Calculated properties

* ordered Sn0.25Ge0.125Si0.625 (#8), substitutional Al on the Si site (site 1 of 3), 10% Al: DFT-PBEsol calculated occupied-unoccupied gap 0.000 eV
* GaBNP (P-6m2), S substituting for N, 1 in 9: RPBE+D3 calculated occupied-unoccupied gap 0.000 eV
* ordered Ge0.4Si0.6 (#12), neutral Ge vacancy (next to 3 Ge and 1 Si), 30-atom cell: mBJ calculated occupied-unoccupied gap 0.000 eV
* ordered Sb2Se1.5Te1.5 (#2), neutral Te vacancy (6-fold site), 30-atom cell: DFT-PBE calculated occupied-unoccupied gap 0.000 eV